[hybrid DFT (HSE06)] Cu2SiS3, (010)-oriented film, film thickness ~11 Å, plane indexed on the ordered lattice, O replacing the outermost S atoms: electron affinity = 3.83 eV
[r2SCAN0] Mg2Ge2PSb3 (C2): calculated band gap = 1.99 eV
[r2SCAN+SOC] Ir (0001) surface (P6_3/mmc), 11.1 Å slab: work function = 5.65 eV; vs experiment: Ir (Fm-3m): work function 5.67 eV (one particular crystal face)
[DFT (r2SCAN)] AgCo2Nb4 (Cmmm): density of states within about 0.4 eV of the Fermi level = 0.959 states/eV per atom, energy of mixing from Nb4Co3 and Nb4Ag3 in the P6/mmm structure = 71.90 meV/atom
[hybrid DFT (HSE06)] Ag5Pt3 (R-3m), neutral Pt-site vacancy (VPt), simulation box of 32 atoms: density of states within about 0.4 eV of the Fermi level = 0.325 states/eV per atom
[DFT (r2SCAN)] ZrO2 (P4_2/nmc), Zn dopant on a Zr site (ZnZr), substitution level 1/8: net spin moment of the cell = 2 μB, largest spin moment on one atom = 0.226 μB
[r2SCAN+SOC] GaAuTe2 (P1), I dopant on a Te site (ITe) (site 1 of 4), substitution level 1/12: calculated gap between filled and empty levels = 0.000 eV
[MACE-MPA-0 (machine-learned potential)] ordered Na0.75Li0.25S (C222): bulk modulus = 28 GPa